AM05 predicts that NaCu4Se3S (space group No. 156) (remark: doubtful: it includes the strain energy of another functional's geometry) has a mixing energy relative to NaCu4S4 and NaCu4Se4 in the P-3m1 structure of 25.95 meV/atom.